DFT results

FePd$_{2}$O$_{6}$ (space group P$\bar{3}$1m) was studied in rVV10 (remark: doubtful), where its mean atomic volume equals 11.2 Å³ per atom.
NaLiH$_{2}$Se$_{2}$ (space group Pnn2) was studied in HSE, where its mean atomic volume equals 22.4 Å³ per atom.
KLi7O4 (space group P-43m) was studied in GGA-PBEsol, where its mean atomic volume equals 9.9 Å³ per atom.
Hg$_{2}$Zn$_{3}$Se$_{3}$STe (space group Pm) was studied in GGA-PBEsol, where its mean atomic volume equals 25.4 Å³ per atom.